Computed values

Sn5Ge7 (space group P3), B_Ge (next to 4 Sn), on 1 of 21 sublattice sites by DFT (r2SCAN) => substitution energy 0.84 eV
ordered Cd0.25Zn0.75Se (space group P-4m2), S_Se (next to 4 Zn), on 1 of 16 sublattice sites by PET-OMat-S (machine-learned potential) => substitution energy -0.12 eV
Ge5Si2 (space group Cm), P_Si (site 3 of 4), on 1 of 12 sublattice sites by r²SCAN+SOC (remark: doubtful: it includes the strain energy of another functional's geometry) => substitution energy 0.61 eV
Ga3NiLa (space group I4mm), Y_La, on 1 of 5 sublattice sites by hybrid DFT (HSE06) => substitution energy 0.23 eV
Ru9Zn7Sb8 (space group Fm-3m), In substituting for Zn (8-fold site), 1 in 7 by rev-vdW-DF2 (remark: doubtful: it includes the strain energy of another functional's geometry) => substitution energy 0.95 eV
TiZr2GeO8 (space group I-4), Al_Ge, on 1 of 4 sublattice sites by hybrid DFT (HSE06) => substitution energy -0.35 eV
ZrSc3 (space group P-6m2), Nb_Zr, on 1 of 9 sublattice sites by DFT (r2SCAN) => substitution energy 0.51 eV
In3NP2 (space group Imm2), S substituting for P, 1 in 10 by r²SCAN+SOC (remark: doubtful: it includes the strain energy of another functional's geometry) => substitution energy -0.48 eV